Computed values

surface step Si$_{2}$H$_{6}$* + Cl* → SiH$_{3}$SiH$_{2}$* + HCl* on an Ru(0001) slab carrying 5.9 preadsorbed Cl atoms per nm², simulation cell of 1.02 nm² in the surface plane / r²SCAN+rVV10//rev-vdW-DF2 (remark: not checked against measurements; an adsorbate has partly split; it may split as it lands) / energy of reaction with all species adsorbed separately: 0.40 eV
baddeleyite-type HfO$_{2}$, S$_{\mathrm{O}}$-S$_{\mathrm{O}}$, charge +2, on the O site with 3 Hf at 2.04 to 2.14 Å, atom: S with 1 S at 2.07 Å and 5 Hf at 2.42 to 3.32 Å, part of the defect / PBEsol ΔSCF on r²SCAN geometries (remark: such values missed their lab check, which had only other elements) / S 2p core-level binding energy shift relative to substitutional S on the O site in charge state 0: 2.30 eV
layered hexagonal (flat-constrained) AlN anion-doped with O on 6.25% of anion sites and charge-compensated by vacancies on 2.08% of cation sites, clamped to the wurtzite phase's (0001) plane at +2% biaxial strain, Al47N45O3 cell / r²SCAN+rVV10 / cell volume per cation: 18.57 Å³ / c/a lattice parameter ratio: 1.352 / mean biaxial stress (tension positive): -20.1 GPa
SnF$_{4}$(001) slab, ligand transfer F* + TiCl4 → Cl* + TiFCl3, which hands Cl to a top Sn atom (originally bonded to 6 F; already with 1 Cl in place of as many F), lateral cell area of 1.65 nm² / HSE06-D3(BJ)//r²SCAN+rVV10 (remark: not checked against measurements) / initial-state adsorption energy E$_{ads}$ (negative values indicate binding): -0.39 eV / ΔE from separated reactants to adsorbed products, prior to desorption: 0.29 eV / ΔE$_{r}$ between separated reactants and separated products, surface in its lowest-lying structure found: 0.35 eV
zinc-blende InSb, Ag$_{\mathrm{i}}$, best-case growth conditions for incorporation, μ_Ag = 0 eV with the elemental standard state as zero / r²SCAN+rVV10 with HSE06 band edges + a hydrogenic model with r²SCAN's band mass (remark: an unsure finite-size correction; a lower state may be missing; not checked against measurements) / defect formation energy ΔH$_{D}$,q (q = 0, E$_{F}$ = E$_{V}$): 0.94 eV
product complex of the gas-phase protolysis Pt(MeCp)(CH3)3 + PH3 → Pt(CH3)3(PH2) + MeCpH, singlet; MeCpH: 1-methylcyclopentadiene / ωB97X-D3(BJ) / entropy with respect to the infinitely separated reactants (298 K, 1 bar): -163.3 J/(mol K) / length of the additional C-P bond between the two reactants: 4.49 Å / Mayer bond index of the additional C–P bond joining the two reactants: 0.15 / Σq_Hirshfeld (atoms of reactant 1): 0.19 e
non-polar Pbcn phase of HfO$_{2}$ with 12.5% of the cations replaced by Ti, coherent with the (001) plane of the polar phase at -2% biaxial strain, in its own most stable orientation, one SQS supercell (Hf$_{28}$Ti$_{4}$O$_{64}$) / r²SCAN+rVV10 (remark: not checked against measurements) / relative energy (polar Pca2_1 film = 0): -12.5 meV per formula unit
Rh self-diffusion along the coincidence interface of Rh(111) with N-terminated wurtzite AlN(000-1), matched at 4:3 surface cells, rotated by 30°, AlN strained by -0.1% and -0.1% / r²SCAN (remark: this method missed its lab check; an idealized interface) / rhodium vacancy formation energy: 0.47 eV
amorphous In2O3, In atom (with a share of the trapped electrons; neighbours O at 2.14, 2.17, 2.19, 2.21 and 2.32 Å; nearest metal In at 3.00 Å; 2.94 Å from the defect) at interstitial H (charge -1; as a hydroxyl; nearest metals In at 2.3 Å, In at 2.6 Å, In at 2.7 Å, In at 2.9 Å and In at 3.0 Å) / HSE06 ΔSCF on r²SCAN geometries (remark: not checked against measurements; a learned potential made the glass; metals trap two of the electrons, and in HSE06 such forms are almost never as stable as charge +1; includes a lasting rearrangement of the glass; without the cell's charged background, about 0.2 eV higher per unit of positive charge) / ΔBE(In 3d) relative to the In mean in the defect-free film: 0.02 eV
gas-phase ligand redistribution reaction SiH(CH$_{3}$)$_{2}$(N(CH$_{3}$)$_{2}$) + AlH$_{3}$ → SiH$_{2}$(CH$_{3}$)(N(CH$_{3}$)$_{2}$) + AlH$_{2}$(CH$_{3}$) / PBE0-D3(BJ)//ωB97X-D3(BJ) (remark: not checked against measurements) / Δ$_{r}$H(298 K): 2.4 kJ/mol
an extra Ge atom in amorphous NbN, relaxed from the largest voids, mean over sites / PBEsol on r²SCAN geometries (remark: the same calculation in r2SCAN missed its lab check; a learned potential made the glass; the glass settled further at some sites; single hops understate the barrier to diffusion) / lowest single-hop migration barrier: 2.05 eV / E$_{sol}$ at the saddle point of the easiest hop, referenced to bulk Ge: 2.86 eV
carbon interstitial close to the amorphous Al$_{2}$O$_{3}$/amorphous InGaZn$_{4}$O$_{7}$ interface, 3.5 Å into the amorphous InGaZn4O7 from interface 2, bonded to 3 O at charge +4, bonded to 1 In + 2 O at charge +2 / HSE06 (remark: one site in one model; one charge is only metastable; the glass itself may hold the carrier; includes a wider rearrangement of the stack; not converged with the cell's size; this method missed its lab check; includes rebonding) / E − E$_{V}$ of amorphous InGaZn$_{4}$O$_{7}$ for the vertical +3 → +4 transition: 0.17 eV / reorganization energy in the final charge state, q = +3 → +4: 2.95 eV / mass-weighted structural difference between the equilibrium geometries in charge states +4 and +3: 10.4 amu^½ Å